Calculated properties

Within LAK, RbLiZnF6 (space group P312) (+1.5% uniaxial strain along [0001], other dimensions held) (remark: doubtful: the average over energy may be far from the value at the Fermi level itself, and can even change the other way) is found to have a near-Fermi-level density of states (DOS, window half-width ≈ 0.2 eV) of 1.135 states/eV per atom.
Within HISS, LiYSSe (space group R3m) is found to have an electron effective mass of 0.43 mₑ.
CdSiF6 (space group R-3) (-2% biaxial strain in the (10-10) plane) was studied in vdW-DF3-opt1, where its computed direct gap Eg,dir equals 5.189 eV.
TeOF2 (space group Pca21) was studied in r²SCAN+D3(BJ), where its density equals 4.680 g/cm³ and its lattice constant c equals 5.615 angstrom.
Within PET-OMAD-S (machine-learned potential), HfSiC2 (space group Pmn21) is found to have a ΔHf of -0.2 eV/atom.
Within rSCAN, Mg3HgO4 (space group Pmm2) (remark: doubtful: it includes the strain energy of another functional's geometry) is found to have a ΔHf of -2.2 eV/atom.
ZrTiPbN2 (space group Cmcm) (on the lattice of ZrTiPbO2) was studied in SevenNet-l3i5 (machine-learned potential) (remark: doubtful: it relaxed to a cell whose proportions differ from the given one's by over 8%), where its lowest optical phonon frequency at Γ (imaginary shown as negative) equals -103.7 cm⁻¹.
Ta2NbWRu2 (space group Cmmm) (at 20 GPa) was studied in MACE-MPA-0 (machine-learned potential) (remark: without LO-TO splitting), where its top zone-centre optical mode equals 252 cm⁻¹.
HfV3CN2 (space group Imm2) was studied in DFT-r2SCAN, where its intrinsic resistivity at 300 K equals 101 μΩ·cm.
WAl2 (space group Cmcm) (at 6 GPa) was studied in optB88-vdW, where its lowest optical phonon frequency at Γ (imaginary shown as negative) equals 124.3 cm⁻¹.
Within DFT-r2SCAN, NaTiSe2 (space group I-4m2) is found to have a ΔHf of -1.2 eV/atom.
AgAlS2 (space group P3m1) (-0.5% biaxial strain in the (10-10) plane) was studied in DFT-PBEsol, where its lowest optical phonon frequency at Γ (imaginary shown as negative) equals 49.75 cm⁻¹.
MgSe (space group Pmmn) was studied in DFT-r2SCAN (remark: without LO-TO splitting), where its top zone-centre optical mode equals 340 cm⁻¹.
Ni5In (space group P-62m) (on the lattice of Cu5In) was studied in DFT-HSE06 (remark: doubtful: the cell isn't fully relaxed), where its magnetization M equals 0.6 Bohr magnetons per atom.
Ga2AlAs2Sb5 (space group R3m) was studied in DFT-PBEsol (remark: without LO-TO splitting), where its top zone-centre optical mode equals 290 cm⁻¹.
Within optB86b-vdW, Hf2TiRu3Fe3Sn3 (space group Imm2) (on the lattice of Hf2TiRu3Fe3Ge3) is found to have a near-Fermi-level density of states (DOS, window half-width ≈ 0.4 eV) of 0.282 states/eV per atom.